Simulation summary

rev-vdW-DF2 run on reaction Al(CH2CHCH2)(N(CH3)2)2* → Al(CH2CHCH2)(N(CH3)2)* + N(CH3)2* on Al/Ir-terminated IrAl(110) (remark: this method puts whole depositions too far uphill) finished: ΔE_rxn (species adsorbed separately) = 0.23 eV
PBE0-D3(BJ) on r2SCAN+rVV10 geometries run on amorphous ZrO2, reaction Zr-O + NH3 → Zr-NH2 + H-O of one molecule with one Zr-O bond, at one 2.02 Å bond picked as typical, with the attacked Zr bonded to 7 O, and the leaving O to 3 Zr at angles of 107° and 145° to the bond (remark: barely checked against measurements; a learned potential made the glass; other bonds change too; probably about 0.2 eV too low, to judge by coupled cluster on molecules; the search is unsure in glasses with a metal; includes the molecule's move from another atom, where it may react more easily; the attacked bond doesn't fully break) finished: activation energy Ea from the lowest-energy pre-reaction state at the bond = 1.05 eV
r2SCAN on HSE06 geometries run on monoclinic hafnium zirconate (Pc), complex of a vacant O site and a C-on-O substitution (Va_O–C_O), polar orthorhombic phase, Hf and Zr in alternate (001) planes, charge +1, spin 1/2, on the O site with 2 Hf and 2 Zr at a mean 2.19 Å and the O site with 2 Hf and 2 Zr at a mean 2.19 Å, about C1 symmetry, nucleus: Zr with 6 O at 2.06 to 2.37 Å and 1 C at 2.45 Å, 2.45 Å from the atom with the most spin (remark: this charge is never the stable one; the isotropic part is numerically unsure by about 3 MHz; the isotropic part lacks core polarization; in a test radical the isotropic part was over 25% off the all-electron value) finished: ⁹¹Zr isotropic hyperfine coupling constant = -20.1 MHz
r2SCAN+rVV10//rev-vdW-DF2 run on the reaction CCCHCCHCC* → CCHCCHCC* + C* on Ru(10-15) (remark: the same calculation in rev-vdW-DF2 missed its lab check; the barrier may be too low, as DFT didn't follow the whole path) finished: forward barrier Ea,fwd, referenced to the adsorbed reactant = 1.20 eV
harmonic transition-state theory on r2SCAN+rVV10//rev-vdW-DF2 run on HCHO* dissociation to CH2* + O* on Si-terminated IrSi(011) (cell axes ordered b < a < c) (remark: the same calculation in rev-vdW-DF2 missed its lab check on barriers) finished: log10(k1/s⁻¹), forward step, T = 200 °C = -0.5, log10(k1/s⁻¹), forward step, T = 300 °C = 1.9, log10(k1/s⁻¹), forward step, T = 400 °C = 3.6, log10(k_rev/s⁻¹) at 300 °C, per site at unit coverages = 4.2, log10 of the reaction probability per gas-surface collision at 300 °C = 0.0
ωB97M-V//ωB97X-D3(BJ) run on the gas-phase ion-pair formation e⁻ + NiCpF → NiCp⁺ + F⁻ + e⁻ (remark: not checked against measurements) finished: thermochemical threshold at 0 K = 8.70 eV
HSE06 on r2SCAN+rVV10 geometries run on Al0.75Sc0.25N, layered hexagonal, buckling suppressed by constraint, B dopant on 8.33% of cation sites, film constrained in plane to the (0001) net of the wurtzite phase, equibiaxial strain +2%, alloy modeled by one Al32Sc12B4N48 SQS (remark: not checked against measurements) finished: valence band maximum relative to that of the wurtzite film, aligned at the anions = 0.32 eV, E_CBM − E_CBM(wurtzite film), aligned at the anions = -0.02 eV
harmonic transition-state theory on RPBE//rev-vdW-DF2 run on (CH3)3CNH(ads) → (CH3)3CN(ads) + H(ads) on the Mo(111) surface finished: log10(k1/s⁻¹), forward step, T = 200 °C = 4.3, log10(k1/s⁻¹), forward step, T = 300 °C = 5.9, log10(k1/s⁻¹), forward step, T = 400 °C = 7.1, log10(k_rev/s⁻¹) at 300 °C, per site at unit coverages = 5.5
PBEsol run on Sr-substituted polar orthorhombic HfO2 with Sr on 3.12% of cation sites and 1.56% of the O sites vacant to compensate it, (111) film, biaxial strain ε = +2%, one quasi-random cation arrangement in a Hf31SrO63 cell (remark: not checked against measurements) finished: lattice parameter a = 5.286 angstrom, lattice parameter b = 5.065 angstrom, cell length c = 5.097 angstrom
r2SCAN+rVV10 run on Si0.5Ge0.5(100)-(2×1), with one Cl on each dimer atom, etch step (*Ge)GeCl3 → *GeCl + GeCl2(g) (GeCl2 leaving; once the site has reacted with 2 Cl2), at a site where one Ge atom starts bonded to Cl at 2.17, Cl at 2.17, Cl at 2.18, Ge at 2.57 Å, 1.22 nm² cell (remark: not checked against measurements; includes the strain of a crowded layer; one random arrangement of the alloy) finished: reaction energy with the adsorbed products as the final state = -0.21 eV
harmonic transition-state theory on RPBE//rev-vdW-DF2 run on reaction Co(acac)3* + H* → Co(acac)2* + Hacac* on Al/Co-terminated CoAl(110), Hacac: acetylacetone (enol), acac: acetylacetonate (remark: DFT didn't follow the whole path) finished: log10(k_rev/s⁻¹) at 300 °C, per site at unit coverages = 5.6
RPBE + transition-state theory with a kT/h prefactor run on Si dangling bond (three C back-bonds) near the nitrided SiO2/4H-SiC(0001) and (000-1) interfaces, 0.7 Å into the 4H-SiC from interface 1, the Si face, (0001), of 4H-SiC against nitrided SiO2, total charge 0, reaction: Si-H + H′2 → Si-H′ + HH′ (remark: one path at one site in one model; the same calculation in HSE06 missed its lab check) finished: log10 of the ZPE-corrected forward rate constant in s⁻¹ at 125 °C = -15.9, log10 of the ZPE-corrected forward rate constant in s⁻¹ at 400 °C = -3.9, log10(k_reverse [s⁻¹]) at 125 °C, incl. ZPE = -16.0, log10(k_reverse [s⁻¹]) at 400 °C, incl. ZPE = -3.9
r²SCAN run on F on O's site in amorphous In-Ga-Zn oxide (In:Ga:Zn = 1:1:4), at an O site originally bonded to Ga at 1.84 Å, Zn at 1.92 Å, In at 2.17 Å (remark: a learned potential made the glass; not checked against measurements; one site in one model) finished: transition level (-/+) below Ec = -0.78 eV
r2SCAN on HSE06 geometries run on bixbyite In2O3 (Ia-3), Cr on In's site, charge 0, spin 3/2, on the In site with 6 O at a mean 2.18 Å, about S6 symmetry, nucleus: O with 1 Cr at 2.05 Å and 3 In at 2.16 to 2.23 Å, 2.05 Å from the atom with the most spin, mean of 6 alike finished: quadrupolar coupling constant χ of oxygen-17 = 1.53 MHz, Voronoi spin population of the atom = 0.009 electrons
r²SCAN run on amorphous In-Zn oxide (In:Zn = 5:1), In atom (bonded to 6 O at 2.06 to 2.35 Å), defect-free, quenched sample 1 (remark: such values missed their lab check, which had only other elements; a learned potential made the glass) finished: quadrupole coupling constant C_Q of ¹¹⁵In = 158 MHz, EFG asymmetry parameter η = 0.17
PBEsol on r2SCAN geometries run on orthorhombic dinickel silicide (Pnma), glide by [010] on the (101) slip plane, 0.77 Å gap between the atomic planes sheared past each other, unit cell with b < a < c (remark: not checked against measurements) finished: γ_usf with in-plane atomic positions held fixed and relaxation along the plane normal = 1950 mJ/m²
r²SCAN run on hexagonal wurtzite AlN with a cation-site Ti fraction of 4.17% and an anion-site C fraction of 4.17%, cell and ions relaxed to zero stress, single Al46Ti2C2N46 SQS cell finished: piezoelectrically stiffened longitudinal sound velocity along the c axis = 10.85 km/s
DD-PBE0 + transition-state theory with r2SCAN prefactors run on hydrogen interstitial (H_i) in a-In-Ga-Zn-O with In:Ga:Zn = 2:1:2, 161-atom supercell, sample 4 (remark: a learned potential made the glass; the activation energy is too high, to judge by measurements; corrected for the glass's own relaxation) finished: activation energy of the defect diffusion coefficient, charge +1, 100–400 °C = 1.19 eV, log₁₀(D₀ / cm² s⁻¹) for charge state +1, 100–400 °C = -1.6
r2SCAN+rVV10 run on amorphous TiO2 with 4.1 OH/nm², reaction O-H* + HfCpCl3 → O-Hf(C5H5)Cl2* + HCl (HfCpCl3 = trichloro(cyclopentadienyl)hafnium), 1.46 nm² surface unit cell (remark: one patch of a glass that a learned potential made) finished: dTS(H–Cl) of the bond formed in the reaction = 1.42 angstrom, dTS(Hf–O) of the bond formed in the reaction = 2.19 angstrom, dTS(O–H) of the bond cleaved in the reaction = 1.43 angstrom, dTS(Hf–Cl) of the bond cleaved in the reaction = 3.28 angstrom, lower bound on ν_imag of the transition state = 277 1/cm, zero-point energy correction to the transition-state energy relative to the separated reactants = -0.07 eV
r²SCAN run on L12 Al3Sc(111) / MnP-type NiSi(010) junction, listed from the bottom up, strained by up to 1.9%, each crystal's close-packed rows turned from the last one's by 14° (remark: an idealized interface) finished: interlayer spacing (between the lower Al3Sc and the upper NiSi) = 2.08 Å, minimum distance between Al in the bottom Al3Sc layer and Si in the top NiSi layer = 2.48 angstrom, minimum distance between Al in the bottom Al3Sc layer and Ni in the top NiSi layer = 2.43 angstrom, minimum distance between Sc in the bottom Al3Sc layer and Si in the top NiSi layer = 2.60 angstrom, minimum distance between Sc in the bottom Al3Sc layer and Ni in the top NiSi layer = 2.71 angstrom
r2SCAN+rVV10 run on NH2 on amorphous SiO2 with 2.1 trimethylsiloxy (OSiMe3) and 2.1 OH groups per nm², molecular adsorbate, areal density 0.69 nm⁻² (remark: distant slab atoms move, so it may depend on the cell's size; one small patch, and a learned potential made the glass; the surface is metastable, as it has a lower form; at best metastable, as a reacted form is lower in r2SCAN+rVV10) finished: shortest donor-H-to-acceptor distance in O-H···N hydrogen bonds from the surface = 1.73 angstrom, maximum change in N–H bond length upon adsorption = -0.003 angstrom
detailed balance with unit sticking on rev-vdW-DF2 run on RhI3 on Si-terminated MnP-type RhSi(011), axes b < a < c (remark: this method missed its lab check on binding energies) finished: log₁₀ of the desorption rate coefficient in s⁻¹ at 200 °C = -35.7, log₁₀ of the desorption rate coefficient in s⁻¹ at 300 °C = -26.3, log₁₀ of the desorption rate coefficient in s⁻¹ at 400 °C = -19.8
HSE06 run on Pca2₁ ZrO2 with La on 6.25% and Mo on 3.12% of the cation sites, fully relaxed (zero stress), one Zr29La2MoO64 SQS realization, single ferroelectric domain, Voigt axes 1 ∥ long lattice vector and 3 ∥ P counted from fluorite (remark: not checked against measurements) finished: elastic stiffness constant C44 = 78 GPa, elastic stiffness constant C55 = 61 GPa, elastic stiffness constant C66 = 94 GPa
r2SCAN+rVV10 run on OH-terminated m-HfO2(-111) (terminal OH: 2.3 nm⁻², bridging OH: 2.3 nm⁻²), surface O atom (bonded to H and Hf, and to Hf of the adsorbate; donating an H bond to O; 0.3 Å above the adsorbate-free surface's top heavy atom) beside intact adsorbed HfCl4, surface coverage 0.76 nm⁻² (remark: partly dissociated, with a bond stretched by over 18%; at best metastable, as a reacted form is lower; a bond of the surface opens) finished: O-H bond distance = 0.99 angstrom, O-Hf bond distance = 2.16 angstrom, oxygen–hafnium bond distance to the adsorbate = 2.01 angstrom, H···O distance of the donated hydrogen bond = 1.77 angstrom